First-principles data

Within SevenNet-l3i5 (machine-learned potential), Ti2FeCo2 (Immm) is found to have a lowest optical phonon at the zone centre (negative if imaginary) of -27.16 cm⁻¹.